DFT results

1. clean W(110), reaction Zr(NMe2)4 → Zr(NMe2)3* + NMe2* (Zr(NMe2)4 = tetrakis(dimethylamido)zirconium), at a gas pressure of 10 Pa, in a 1.13 nm² simulation cell: transition-state theory on r2SCAN+rVV10 (remark: this method missed its lab check on sticking probabilities; a higher saddle may lie on the way; crowded by its periodic images; with estimated vibrations) log10 of the forward prefactor in s⁻¹ at 250 °C, with the adsorbed state as the initial state 13.6, log10(k/s⁻¹) from the adsorbed state at 250 °C 9.2